DFT results

Within r²SCAN, Hf3Pd12Ag in P4/mmm is found to have a formation enthalpy of -0.69 eV atom⁻¹. Be$_2$Cs$_3$F$_8$ in R$\bar{3}$m was studied in r²SCAN, where its net spin moment equals 0.08 μB per atom. Within r²SCAN+rVV10, InLaSe$_2$ in Amm2 is found to have a ∂E$_g$/∂p of -9.1 meV/GPa, a theoretical ∂E$_g$/∂(ln V) of 0.58 eV, a theoretical derivative of the smallest direct gap with respect to ln V of 0.16 eV and a bulk modulus B of 63.2 GPa. Within r²SCAN, Zn$_2$Au$_5$Ba$_5$ in C2/m is found to have a plasma frequency ω$_p$ of 2.75 eV, a v$_F$,rms of 3.60 ×10⁵ m/s, an interconnect figure of merit ρλ of 26.0 ×10⁻¹⁶ Ω m², a minimum plasma energy ħω_p of 2.66 eV, a max. plasma freq. of 2.87 eV and a resistivity scaling figure of merit ρλ for the best axis of 23.5 ×10⁻¹⁶ Ω m².